| formula | symmetry | system | functional | band gap of the bands used, in HSE06 with spin-orbit coupling, negative for an overlap [eV] |
|---|---|---|---|---|
| silver bismuth ditelluride | R3m | temperature: 300, bands: hse06, doping: 20 | r2SCAN's bands fitted to HSE06's (with spin-orbit coupling) | 0.17 |
| AgHg2AlTe4 | Pc | temperature: 300, bands: hse06, doping: 19 | r2SCAN's bands fitted to HSE06's (with spin-orbit coupling) | 0.77 |